Computed values

HSE06 ΔSCF on r2SCAN geometries run on a-InGaO (In:Ga = 1:5), Ga atom (with a share of the trapped electrons; neighbours O at 1.93, 1.98, 2.03 and 2.31 Å; nearest metal In at 2.86 Å; 1.43 Å from the defect) at an O vacancy (charge 0; the missing O was bonded to 1 In and 2 Ga; nearest metals Ga at 1.4 Å, In at 1.7 Å, Ga at 2.6 Å, Ga at 3.5 Å and Ga at 3.5 Å) (remark: not checked against measurements; a learned potential made the glass; includes a lasting rearrangement of the glass) finished: Ga 2p chemical shift in binding energy, referenced to the average of all Ga sites in the defect-free film = -0.56 eV